Computed values

| Formula | Symmetry | System | Functional | Remark | Result |
|---|---|---|---|---|---|
| Ba1 Mg1 O2 | P4/nmm | potassium substituting for barium | r2SCAN with HSE06 band edges | further charges may be stable | (0/−1) level relative to the valence band maximum 0.90 eV; (0/−1) level's depth below the conduction band minimum 3.28 eV |
| Er1 Na1 S2 | R-3m | magnesium substituting for sodium | HSE06 hybrid DFT | further charges may be stable; 4f levels left out | (+1/0) level relative to the valence band maximum 3.20 eV; (+1/0) level's depth below the conduction band minimum 0.05 eV |